Simulation summary

At the r2SCAN meta-GGA level, a Ga atom (bonded to 5 O; 2.91 Å from the defect) at interstitial H (charge +1; as a hydroxyl; nearest metals In at 2.5 Å, In at 2.7 Å, Ga at 2.7 Å, In at 2.7 Å and In at 2.9 Å) in a-In-Ga-O (cation ratio In:Ga = 2:1) (remark: not checked against measurements; a learned potential made the glass; without the cell's charged background, about 0.2 eV higher per unit of positive charge; with the core hole its sign may differ) shows an initial-state contribution to the Ga 1s binding energy shift from the average over Ga atoms in the defect-free film of 0.05 eV and an initial-state ΔBE(Ga 1s) vs. the same atom without the defect of 0.16 eV. At the r2SCAN meta-GGA level, a Ga atom (bonded to 4 O; 3.81 Å from the defect) at an O vacancy holding one H (charge -1; as H on metal; the missing O was bonded to 1 In, 2 Ga and 1 Zn; nearest metals In at 1.6 Å, Ga at 2.0 Å, Ga at 2.1 Å, Zn at 2.7 Å and Ga at 3.5 Å) in In-Ga-Zn oxide (amorphous, 2:3:1 metal atomic ratio) (remark: not checked against measurements; a learned potential made the glass; it may ionize in a larger cell; metals trap two of the electrons, and in HSE06 such forms are almost never as stable as charge +1; without the cell's charged background, about 0.2 eV higher per unit of positive charge; with the core hole its sign may differ) shows an initial-state contribution to the Ga 1s binding energy shift from the average over Ga atoms in the defect-free film of 0.35 eV and an initial-state ΔBE(Ga 1s) vs. the same atom without the defect of -0.20 eV. At the r2SCAN meta-GGA level, a Ga atom (bonded to 5 O; 2.42 Å from the defect) at interstitial H (charge -1; as a hydroxyl; nearest metals In at 2.4 Å, Ga at 2.4 Å, Ga at 2.5 Å, Ga at 2.8 Å and Ga at 3.1 Å) in a-In-Ga-O (cation ratio In:Ga = 1:1) (remark: not checked against measurements; a learned potential made the glass; it may ionize in a larger cell; metals trap two of the electrons, and in HSE06 such forms are almost never as stable as charge +1; without the cell's charged background, about 0.2 eV higher per unit of positive charge; with the core hole its sign may differ) shows an initial-state contribution to the Ga 1s binding energy shift from the average over Ga atoms in the defect-free film of 0.01 eV and an initial-state ΔBE(Ga 1s) vs. the same atom without the defect of 0.23 eV. According to r2SCAN meta-GGA, a Ga atom (bonded to 4 O; 3.85 Å from the defect) at an O vacancy holding one H (charge -1; as H on metal; the missing O was bonded to 2 Ga and 1 Zn; nearest metals Ga at 1.8 Å, Ga at 1.9 Å, Ga at 3.1 Å, Ga at 3.1 Å and Zn at 3.3 Å) in a-Ga-Zn-O (cation ratio Ga:Zn = 2:1) (remark: not checked against measurements; a learned potential made the glass; metals trap two of the electrons; without the cell's charged background, about 0.2 eV higher per unit of positive charge; with the core hole its sign may differ) has an initial-state contribution to the Ga 1s binding energy shift from the average over Ga atoms in the defect-free film of 0.34 eV and an initial-state ΔBE(Ga 1s) vs. the same atom without the defect of 0.15 eV. At the r2SCAN meta-GGA level, a Ga atom (bonded to 5 O; to 4 O without the defect; 3.02 Å from the defect) at an O vacancy with one H 3.9 Å away (charge -1; as H on metal; the missing O was bonded to 1 In and 2 Ga; the metals nearest to the vacant site are In at 1.4 Å, Ga at 1.7 Å, Zn at 2.2 Å, Ga at 2.8 Å and Zn at 3.6 Å) in In-Ga-Zn oxide (amorphous, 1:2:1 metal atomic ratio) (remark: not checked against measurements; a learned potential made the glass; metals trap two of the electrons, and in HSE06 such forms are almost never as stable as charge +1; without the cell's charged background, about 0.2 eV higher per unit of positive charge; with the core hole its sign may differ) shows an initial-state contribution to the Ga 1s binding energy shift from the average over Ga atoms in the defect-free film of 0.00 eV and an initial-state ΔBE(Ga 1s) vs. the same atom without the defect of 0.18 eV. At the r2SCAN meta-GGA level, a Ga atom (bonded to 4 O; 3.74 Å from the defect) at interstitial H (charge -1; as H on metal; nearest metals Zn at 1.7 Å, Ga at 1.7 Å, Ga at 2.6 Å, Ga at 2.6 Å and Ga at 3.3 Å) in a-Ga-Zn-O (cation ratio Ga:Zn = 5:1) (remark: not checked against measurements; a learned potential made the glass; usually not the lowest form at this charge; without the cell's charged background, about 0.2 eV higher per unit of positive charge; with the core hole its sign may differ) shows an initial-state contribution to the Ga 1s binding energy shift from the average over Ga atoms in the defect-free film of 0.19 eV and an initial-state ΔBE(Ga 1s) vs. the same atom without the defect of 0.04 eV. According to r2SCAN meta-GGA, a Ga atom (neighbours O at 1.81, 1.87 and 1.88 Å; H at 1.62 Å; nearest metal Ga at 3.09 Å; 1.62 Å from the defect) at an O vacancy holding two H (charge +2; as one H on metal and a hydroxyl; the missing O was bonded to 1 In and 2 Ga; nearest metals Ga at 1.8 Å, Ga at 1.9 Å, In at 2.5 Å, Ga at 3.2 Å and Ga at 3.6 Å) in a-In-Ga-O (cation ratio In:Ga = 1:5) (remark: not checked against measurements; a learned potential made the glass; without the cell's charged background, about 0.2 eV higher per unit of positive charge; with the core hole its sign may differ) has an initial-state contribution to the Ga 1s binding energy shift from the average over Ga atoms in the defect-free film of 0.75 eV and an initial-state ΔBE(Ga 1s) vs. the same atom without the defect of 1.20 eV. At the r2SCAN meta-GGA level, a Ga atom (bonded to 4 O; 3.26 Å from the defect) at an O vacancy holding two H (charge 0; as two H on metals; the missing O was bonded to 2 In, 1 Ga and 1 Zn; nearest metals Zn at 1.7 Å, Ga at 2.0 Å, In at 2.8 Å, In at 2.8 Å and In at 3.2 Å) in amorphous In-Ga-Zn oxide (In:Ga:Zn = 3:2:1) (remark: not checked against measurements; a learned potential made the glass; includes a lasting rearrangement of the glass; with the core hole its sign may differ) shows an initial-state contribution to the Ga 1s binding energy shift from the average over Ga atoms in the defect-free film of -0.04 eV and an initial-state ΔBE(Ga 1s) vs. the same atom without the defect of -0.38 eV. According to r2SCAN meta-GGA, a Ga atom (bonded to 4 O; 3.67 Å from the defect) at an O vacancy holding two H (charge 0; as two H on metals; the missing O was bonded to 2 In and 2 Zn; nearest metals In at 2.0 Å, Zn at 2.1 Å, Zn at 2.2 Å, In at 2.9 Å and Ga at 3.1 Å) in amorphous In-Ga-Zn oxide (In:Ga:Zn = 1:1:4) (remark: not checked against measurements; a learned potential made the glass; with the core hole its sign may differ) has an initial-state contribution to the Ga 1s binding energy shift from the average over Ga atoms in the defect-free film of 0.04 eV and an initial-state ΔBE(Ga 1s) vs. the same atom without the defect of -0.14 eV. According to r2SCAN meta-GGA, a Ga atom (bonded to 4 O; 3.99 Å from the defect) at interstitial H (charge -1; as a hydroxyl; nearest metals Zn at 2.5 Å, Zn at 2.5 Å, In at 2.7 Å, Ga at 2.7 Å and Zn at 3.2 Å) in In-Ga-Zn oxide (amorphous, 2:1:3 metal atomic ratio) (remark: not checked against measurements; a learned potential made the glass; it may ionize in a larger cell; metals trap two of the electrons, and in HSE06 such forms are almost never as stable as charge +1; without the cell's charged background, about 0.2 eV higher per unit of positive charge; with the core hole its sign may differ) has an initial-state contribution to the Ga 1s binding energy shift from the average over Ga atoms in the defect-free film of 0.17 eV and an initial-state ΔBE(Ga 1s) vs. the same atom without the defect of 0.14 eV. According to r2SCAN meta-GGA, a Ga atom (bonded to 5 O; 3.84 Å from the defect) at an O vacancy holding one H (charge +1; as H on metal; the missing O was bonded to 1 In and 3 Ga; nearest metals Ga at 1.9 Å, Ga at 1.9 Å, Ga at 2.2 Å, In at 2.3 Å and Ga at 3.4 Å) in a-In-Ga-O (cation ratio In:Ga = 1:2) (remark: not checked against measurements; a learned potential made the glass; without the cell's charged background, about 0.2 eV higher per unit of positive charge; with the core hole its sign may differ) has an initial-state contribution to the Ga 1s binding energy shift from the average over Ga atoms in the defect-free film of -0.23 eV and an initial-state ΔBE(Ga 1s) vs. the same atom without the defect of 0.14 eV. According to r2SCAN meta-GGA, a Ga atom (bonded to 4 O; 3.82 Å from the defect) at an O vacancy holding one H (charge -1; as H on metal; the missing O was bonded to 1 Ga and 2 Zn; nearest metals Zn at 1.5 Å, Zn at 2.1 Å, Ga at 2.7 Å, Ga at 2.9 Å and Ga at 3.4 Å) in a-Ga-Zn-O (cation ratio Ga:Zn = 1:1) (remark: not checked against measurements; a learned potential made the glass; metals trap two of the electrons; without the cell's charged background, about 0.2 eV higher per unit of positive charge; with the core hole its sign may differ) has an initial-state contribution to the Ga 1s binding energy shift from the average over Ga atoms in the defect-free film of -0.11 eV and an initial-state ΔBE(Ga 1s) vs. the same atom without the defect of -0.19 eV. At the r2SCAN meta-GGA level, a Ga atom (with a share of the trapped electrons; neighbours O at 1.91, 1.91 and 1.94 Å; nearest metal Ga at 2.45 Å; 1.66 Å from the defect) at an O vacancy holding one H (charge -1; as H on metal; the missing O was bonded to 3 Ga; nearest metals Ga at 1.5 Å, Ga at 1.7 Å, Ga at 2.0 Å, Ga at 3.1 Å and Ga at 3.3 Å) in amorphous Ga2O3 (a-Ga2O3) (remark: not checked against measurements; a learned potential made the glass; metals trap two of the electrons; without the cell's charged background, about 0.2 eV higher per unit of positive charge; with the core hole its sign may differ) shows an initial-state contribution to the Ga 1s binding energy shift from the average over Ga atoms in the defect-free film of -0.30 eV and an initial-state ΔBE(Ga 1s) vs. the same atom without the defect of -0.15 eV. According to r2SCAN meta-GGA, a Ga atom (bonded to 4 O; 3.22 Å from the defect) at two interstitial H from a split H2 (charge 0; as one H on metal and a hydroxyl; the metals nearest to either H are Zn at 1.6 Å, Zn at 2.5 Å, In at 2.6 Å, In at 2.6 Å and In at 2.8 Å) in In-Ga-Zn oxide (amorphous, 1:1:2 metal atomic ratio) (remark: not checked against measurements; a learned potential made the glass; with the core hole its sign may differ) has an initial-state contribution to the Ga 1s binding energy shift from the average over Ga atoms in the defect-free film of -0.08 eV and an initial-state ΔBE(Ga 1s) vs. the same atom without the defect of -0.14 eV. At the r2SCAN meta-GGA level, a Ga atom (bonded to 4 O; 3.77 Å from the defect) at an O vacancy holding one H (charge +1; as H on metal; the missing O was bonded to 4 In; nearest metals In at 2.0 Å, In at 2.2 Å, In at 2.4 Å, In at 2.6 Å and In at 3.3 Å) in a-In-Ga-O (cation ratio In:Ga = 3:1) (remark: not checked against measurements; a learned potential made the glass; without the cell's charged background, about 0.2 eV higher per unit of positive charge; with the core hole its sign may differ) shows an initial-state contribution to the Ga 1s binding energy shift from the average over Ga atoms in the defect-free film of -0.09 eV and an initial-state ΔBE(Ga 1s) vs. the same atom without the defect of 0.09 eV. At the r2SCAN meta-GGA level, a Ga atom (neighbours O at 1.86, 1.89 and 1.90 Å; H at 1.57 Å; nearest metal In at 3.00 Å; 1.57 Å from the defect) at an O vacancy holding one H (charge -1; as H on metal; the missing O was bonded to 2 In, 1 Ga and 1 Zn; nearest metals In at 1.7 Å, Ga at 2.0 Å, In at 2.4 Å, Zn at 2.7 Å and Zn at 3.4 Å) in a-InGaZnO4 (low density, 4.75 g/cc) (remark: not checked against measurements; a learned potential made the glass; it may ionize in a larger cell; metals trap two of the electrons, and in HSE06 such forms are almost never as stable as charge +1; without the cell's charged background, about 0.2 eV higher per unit of positive charge; with the core hole its sign may differ) shows an initial-state contribution to the Ga 1s binding energy shift from the average over Ga atoms in the defect-free film of 0.34 eV and an initial-state ΔBE(Ga 1s) vs. the same atom without the defect of 0.00 eV.